Computed values

Formula, Symmetry, Method, Result
Ti₄AlGe₇, "I4̄m2, No. 119", DFT-r2SCAN, real permittivity ε′ at 633 nm 12; imaginary permittivity ε″ at 633 nm 28
MgAg₄Al₂, "I4/mmm, No. 139", DFT-r2SCAN, density of states at the Fermi energy 0.24 per eV per atom
Ca5Pt, C2/m, DFT-r2SCAN, magnetization 0.005 T; spin polarisation at the Fermi level -2 %
ZnTa4Te4Se4, F-43m, r2SCAN+rVV10, average electron effective mass 1.60 m_e
BaNiRh2, R-3m, DFT-r2SCAN, optical reflectivity R at 450 nm 57 %; optical reflectivity R at 550 nm 61 %; optical reflectivity R at 633 nm 64 %; optical reflectivity R at 650 nm 64 %
Y2MgMnC, P4/mmm, DFT-r2SCAN, real permittivity ε′ at 633 nm 2.6; imaginary permittivity ε″ at 633 nm 11
Hf₄AlGeN₂, "P6̄m2, No. 187", DFT-r2SCAN, V_zz(Al) -4.47 ×10²¹ V/m²; EFG asymmetry (Al) 0.00; absolute value of eQV_zz/h at the aluminum nucleus 15.9 MHz; highest pure quadrupole resonance frequency of aluminum 4.76 MHz; V_zz(Ge) -16.7 ×10²¹ V/m²; EFG asymmetry (Ge) 0.00
La₂Pt₄Al₃Ge, "P4̄m2, No. 115", DFT-r2SCAN, ε_2^inter(3 eV) 7.6; ε_2^inter(5 eV) 8.1